Crystal	Symmetry	Theory	Result
Zr2NiP2	P63/mmc	DFT (r2SCAN)	mean Bader charge (Zr) 1.72 e; mean Bader charge (Ni) -0.45 e; mean Bader charge (P) -1.49 e
tetragonal NiZnSi	P4/nmm, No. 129	DFT (r2SCAN)	mean Bader charge (Ni) -0.40 e; mean Bader charge (Zn) 0.36 e; mean Bader charge (Si) 0.03 e